DFT results

Within HSE06 ΔSCF on r²SCAN+rVV10 geometries, a surface Zr atom (bonded to 6 O, and to C of the adsorbate; 1.4 Å below the adsorbate-free surface's top heavy atom) beside intact adsorbed Ru(EtCp)2 on bare monoclinic ZrO2(-111) (coverage 0.75 per nm²) (remark: its lab check passed, but had no case like this; its calibration, in a metal, may not carry over; less sure for a transition metal in a compound) is found to have an EB(Zr 3d5/2) (adsorbate-free surface E_vac = 0, calibrated to one experimental line) of 186.82 eV.